[PBE] Hf4AgIn in C2/m, (100) surface, 11.6 Å film: mean density of states in a window of roughly ±0.2 eV centred on EF = 1.284 states/eV per atom
[r2SCAN] HfTiGe2Si2 in F222, (110) surface, 10.9 Å film: mean density of states in a window of roughly ±0.2 eV centred on EF = 0.438 states/eV per atom
[LDA] face-centered cubic Li, (001) slab, 6.5 Å thick: mean density of states in a window of roughly ±0.2 eV centred on EF = 0.572 states/eV per atom
[PBEsol] PbSnTe2, (110) film, about 10 Å thick ({100} on the underlying cubic axes), with Pt for the outermost Sn (remark: doubtful): mean density of states in a window of roughly ±0.2 eV centred on EF = 0.672 states/eV per atom
[r2SCAN] PdNi in R-3m, (10-11) surface, 7.0 Å film: mean density of states in a window of roughly ±0.2 eV centred on EF = 0.905 states/eV per atom, spin polarisation in the vicinity of the Fermi level = -62.72 %, largest atomic spin magnetic moment = 1.037 μ_B
[AM05] monoclinic Ta2Nb4C3 in C2/m, (110) slab, 9.2 Å thick: mean density of states in a window of roughly ±0.2 eV centred on EF = 0.572 states/eV per atom
[LDA] orthorhombic NiIrSi2 in Pmn21, (100) slab, 3.5 Å thick: mean density of states in a window of roughly ±0.2 eV centred on EF = 0.715 states/eV per atom
[PBE] orthorhombic ordered PtGe0.5Si0.5 in Pmma, (100) slab, 7.5 Å thick: mean density of states in a window of roughly ±0.2 eV centred on EF = 0.289 states/eV per atom
[PBEsol] GaCo2As, (001)-oriented film, ~9 Å thick, indexed on the ordered crystal's axes, outermost Co replaced by Fe: mean density of states in a window of roughly ±0.2 eV centred on EF = 0.918 states/eV per atom, spin polarisation in the vicinity of the Fermi level = -42.20 %, largest atomic spin magnetic moment = 2.254 μ_B
[LDA] HfNbN2 in P-3m1, (11-20) surface, 4.5 Å film: mean density of states in a window of roughly ±0.2 eV centred on EF = 0.702 states/eV per atom
[PBEsol] NiAs-type CuSn in P63/mmc, (10-10) slab, 7.1 Å thick (remark: doubtful): mean density of states in a window of roughly ±0.2 eV centred on EF = 0.491 states/eV per atom
[PBE] Au, (110)-oriented film, ~13 Å thick, outermost Au replaced by Ag: mean density of states in a window of roughly ±0.2 eV centred on EF = 0.273 states/eV per atom
[PBEsol] Mo2Re in Fmmm, (100) surface, 6.2 Å film: mean density of states in a window of roughly ±0.2 eV centred on EF = 0.618 states/eV per atom
[PBE] tetragonal Al4CuPt in I422, (100) slab, 9.1 Å thick (remark: doubtful): mean density of states in a window of roughly ±0.2 eV centred on EF = 0.342 states/eV per atom
[PBEsol] orthorhombic ScCu in Cmcm, (010) slab, 19.8 Å thick: mean density of states in a window of roughly ±0.2 eV centred on EF = 0.893 states/eV per atom
[PBE] monoclinic ReVSi4 in C2/m, (100) slab, 15.4 Å thick: mean density of states in a window of roughly ±0.2 eV centred on EF = 0.448 states/eV per atom
[optB88-vdW] orthorhombic NiPtSi2 in Pmc21: mean density of states in a window of roughly ±0.2 eV centred on EF = 0.245 states/eV per atom
[PBEsol] L12 Ga3Lu, (111) slab, 7.2 Å thick (remark: doubtful): mean density of states in a window of roughly ±0.2 eV centred on EF = 0.508 states/eV per atom
[PBE] Cr3S4-type Co3Se4, (001) slab, 16.1 Å thick: mean density of states in a window of roughly ±0.2 eV centred on EF = 0.811 states/eV per atom, spin polarisation in the vicinity of the Fermi level = -12.79 %, largest atomic spin magnetic moment = 0.924 μ_B
[PBEsol] CrGeTe2, (10-10)-oriented film, ~11 Å thick, indexed on the ordered crystal's axes, outermost Te replaced by Se (remark: doubtful: the cell may not be fully relaxed): mean density of states in a window of roughly ±0.2 eV centred on EF = 0.362 states/eV per atom, spin polarisation in the vicinity of the Fermi level = 82.24 %, largest atomic spin magnetic moment = 3.560 μ_B
[r2SCAN] Cr, (111)-oriented film, ~7 Å thick, outermost Cr replaced by V: mean density of states in a window of roughly ±0.2 eV centred on EF = 0.988 states/eV per atom
[r2SCAN] orthorhombic Ni2PdPt in Pmmm, (110) slab, 8.7 Å thick: mean density of states in a window of roughly ±0.2 eV centred on EF = 0.876 states/eV per atom, spin polarisation in the vicinity of the Fermi level = -59.88 %, largest atomic spin magnetic moment = 1.086 μ_B
[PBE] TiMoSi2 in Pmn21, (100) surface, 7.9 Å film: mean density of states in a window of roughly ±0.2 eV centred on EF = 0.710 states/eV per atom
[LDA] alpha-Ti in P63/mmc: mean density of states in a window of roughly ±0.2 eV centred on EF = 1.082 states/eV per atom, ⟨vF⟩ = 2.702 10⁵ m/s